optB88-vdW//rev-vdW-DF2 run on reaction Al(CH3CH(CH2)CH3)3Cl* + ScCp2* → Sc(CH3CH(CH2)CH3)Cp2* + Al(CH3CH(CH2)CH3)2Cl* on Al/Sc-terminated Al3Sc(111) (remark: the same calculation in rev-vdW-DF2 missed its lab check) finished: E_act vs. separately adsorbed reactants = 1.38 eV
rev-vdW-DF2 run on reaction NH2* + NH* → NH3* + N* on N-terminated ε-TaN(10-11) (remark: this method missed its lab check) finished: E_act vs. separately adsorbed reactants = 1.43 eV
r²SCAN+rVV10//rev-vdW-DF2 run on the reaction cyclo[C(O)CH2CHCHCHCHCHCH]* + O* → cyclo[C(O)CHCHCHCHCHCHCH]* + OH* on Cu(111) (remark: the same calculation in rev-vdW-DF2 missed its lab check) finished: E_act vs. separately adsorbed reactants = 0.83 eV
RPBE//rev-vdW-DF2 run on reaction Co(Me-amd)2* + O* → Co(CH3NC(CH3)NCH2)(Me-amd)* + OH* on Co(0001), Me-amd: N,N'-dimethylacetamidinate finished: E_act vs. separately adsorbed reactants = 1.00 eV
rev-vdW-DF2 run on CH2C + O → CHC + OH reaction with all species adsorbed on Mo(111) (remark: this method missed its lab check) finished: E_act vs. separately adsorbed reactants = 0.92 eV
optB88-vdW//rev-vdW-DF2 run on the reaction NH3* + F* → NH2* + HF* on Al-terminated θ-CuAl2(001) (remark: the same calculation in rev-vdW-DF2 missed its lab check) finished: E_act vs. separately adsorbed reactants = 1.71 eV
optB88-vdW//rev-vdW-DF2 run on reaction Ta(CH3O)2* + H* → Ta(CH3O)* + CH3OH* on Si-terminated TaSi2(10-12) (remark: the same calculation in rev-vdW-DF2 missed its lab check; a lower path, on which other bonds change too, may exist) finished: E_act vs. separately adsorbed reactants = 1.73 eV
RPBE//rev-vdW-DF2 run on conversion of the ring substituent C(C)(CH3) to C(C)(CH2) in adsorbed cyclo[C(C(C)(CH3))CCHC(CH3)(O)CHCH] by O*, with formation of OH*, on Ru(10-11) finished: E_act vs. separately adsorbed reactants = 1.56 eV
r²SCAN+rVV10//rev-vdW-DF2 run on the reaction Ti(CH3)Br3* + H* → TiBr3* + CH4* on Al-terminated Al3Ti(110) (remark: the same calculation in rev-vdW-DF2 missed its lab check) finished: E_act vs. separately adsorbed reactants = 0.97 eV
RPBE//rev-vdW-DF2 run on *Al(C2H5)3 + *RuF5 → *Al(C2H5)3F + *RuF4 on Al-terminated RuAl(100) (remark: a lower minimum lies just before the saddle; only an estimate, as no saddle converged; further bonds break past the saddle) finished: E_act vs. separately adsorbed reactants = 0.29 eV
optB88-vdW//rev-vdW-DF2 run on the reaction H2* + Cl* → HCl* + H* on Si-terminated hexagonal MoSi2(10-11) (remark: the same calculation in rev-vdW-DF2 missed its lab check; the surface itself rearranges) finished: E_act vs. separately adsorbed reactants = 1.22 eV
r²SCAN+rVV10//rev-vdW-DF2 run on N(CH3)3 + O → CH3N(CH2)CH3 + OH reaction with all species adsorbed on W(110) (remark: the same calculation in rev-vdW-DF2 missed its lab check) finished: E_act vs. separately adsorbed reactants = 1.47 eV
optB88-vdW//rev-vdW-DF2 run on CH3OH* + Cl* → CH3O* + HCl* on Rh(111) (6.0 Cl/nm² precoverage), 1.01 nm² surface supercell (remark: the same calculation in rev-vdW-DF2 missed its lab check on clean surfaces' barriers) finished: E_act vs. separately adsorbed reactants = 1.58 eV, reverse activation energy relative to the separately adsorbed products = 0.49 eV
rev-vdW-DF2 run on IrF6 + B → IrF5 + BF reaction with all species adsorbed on Ir(111) (remark: this method missed its lab check; the saddle is only one stage's, and another may be higher; DFT didn't follow the whole path) finished: E_act vs. separately adsorbed reactants = 0.41 eV
optB88-vdW//rev-vdW-DF2 run on *Al(CH3)3 + *TaF5 → *Al(CH3)3F + *TaF4 on Al-terminated Al3Ta(110) (remark: the same calculation in rev-vdW-DF2 missed its lab check; further bonds break past the saddle) finished: E_act vs. separately adsorbed reactants = 1.78 eV
rev-vdW-DF2 run on reaction TiNCl2* + H* → TiNCl* + HCl* on the N/Ti-terminated TiN(100) surface (remark: this method missed its lab check; freeing the products takes more than this barrier; only an estimate, as no saddle converged; a reactant or product has no intact minimum) finished: E_act vs. separately adsorbed reactants = 2.39 eV
RPBE//rev-vdW-DF2 run on surface reaction Al(CH3CH(CH2)CH3)3(ads) + RhCl(CO)2(ads) → Al(CH3CH(CH2)CH3)3Cl(ads) + Rh(CO)2(ads) on Al/Rh-terminated RhAl(110) (remark: only an estimate, as no saddle converged) finished: E_act vs. separately adsorbed reactants = 1.24 eV
RPBE//rev-vdW-DF2 run on the reaction Al(N(CH3)2)3* + TiF4* → Al(N(CH3)2)3F* + TiF3* on Al-terminated γ-TiAl(110) finished: E_act vs. separately adsorbed reactants = 1.25 eV
r²SCAN+rVV10//rev-vdW-DF2 run on CH3CC + O → CH2CC + OH reaction with all species adsorbed on Ni(111) (remark: the same calculation in rev-vdW-DF2 missed its lab check) finished: E_act vs. separately adsorbed reactants = 1.16 eV
RPBE//rev-vdW-DF2 run on Langmuir–Hinshelwood step H2O* + O* → 2 OH* on the Si termination of NiSi2(111) finished: E_act vs. separately adsorbed reactants = 0.08 eV
rev-vdW-DF2 run on the reaction WBr5* + SiH3* → WBr4* + SiH3Br* on Si-terminated tetragonal WSi2(112) (remark: this method missed its lab check; further bonds break past the saddle; the top lies below the separated reactants or products) finished: E_act vs. separately adsorbed reactants = 0.18 eV
RPBE//rev-vdW-DF2 run on the reaction H2O* + Cl* → HCl* + OH* on Si-terminated IrSi(011) (axes b < a < c) (remark: only an estimate, as no saddle converged) finished: E_act vs. separately adsorbed reactants = 0.54 eV
RPBE//rev-vdW-DF2 run on the reaction H2* + Cl* → HCl* + H* on Si-terminated CoSi2(111) finished: E_act vs. separately adsorbed reactants = 1.15 eV
r²SCAN+rVV10//rev-vdW-DF2 run on NH3_ad + Cl_ad → NH2_ad + HCl_ad on HfSi(210) (Si-terminated, b < c < a) (remark: the same calculation in rev-vdW-DF2 missed its lab check; freeing the products takes more than this barrier; a reactant or product has no intact minimum) finished: E_act vs. separately adsorbed reactants = 2.21 eV